* Fe3Co (Cmmm), (010) surface, 6.0 Å film: DFT (PBE) surface energy σ 2.39 J/m2
* ZrNbCN (P3m1), (11-20) surface, 4.7 Å film: PET-OMAD-S (machine-learned potential) surface energy σ 2.97 J/m2
* WCrGe2Si2 (Amm2), (010) surface, 9.1 Å film: r2SCAN meta-GGA (remark: doubtful) surface energy σ 1.98 J/m2
* Ti2Ag (I4/mmm), (110) surface, 12.1 Å film: EAM (force field) surface energy σ 1.27 J/m2
* rock-salt indium mononitride, (001) surface, 9.3 Å film: optB88-vdW surface energy σ 1.01 J/m2
* LaZnSbO (P4/nmm), (100) surface, 4.2 Å film: optB88-vdW (remark: doubtful: it includes the strain energy of another functional's geometry) surface energy σ 0.84 J/m2
* Ca2N (R-3m), (11-20) surface, 5.3 Å film: WC (remark: doubtful: it includes the strain energy of another functional's geometry) surface energy σ 0.94 J/m2
* YAl<sub>2</sub>Si<sub>2</sub> (P-3m1), (11-20) surface, 6.3 Å film: DFT (PBEsol) surface energy σ 1.20 J/m2
* Fe<sub>2</sub>Co<sub>3</sub>Ga (P4/mmm), (110) surface, 6.0 Å film: DFT (PBEsol) surface energy σ 2.30 J/m2
* ScInO<sub>3</sub> (R3c), (11-20) surface, 8.1 Å film: SevenNet-l3i5 (machine-learned potential) surface energy σ 1.24 J/m2
* Sc<sub>2</sub>InN<sub>3</sub> (P-3m1), (10-10) surface, 14.0 Å film: MACE-MPA-0 (machine-learned potential) surface energy σ 2.27 J/m2
* Al3As2Sb (Imm2), (010) surface, 18.6 Å film: DFT (PBEsol) surface energy σ 0.81 J/m2
* Ga<sub>2</sub>AsBi (P3m1), (11-20) surface, 6.5 Å film: DFT (PBE) surface energy σ 0.30 J/m2
* molybdenum (Mo) (Im-3m), (110) surface, 11.1 Å film: r2SCAN+D3(BJ)-ATM surface energy σ 3.31 J/m2 [expt.: Mo (bcc, Im-3m): mean surface energy = 2.2 J/m²]
* Sc<sub>2</sub>CN (P4/mmm), (110) surface, 4.6 Å film: PET-MAD-S 1.6 (machine-learned potential) surface energy σ 1.45 J/m2
* orthorhombic lanthanum scandium oxide (Pnma), (001) surface, 8.5 Å film: PET-OMat-S+D3(BJ) (machine-learned potential) surface energy σ 1.44 J/m2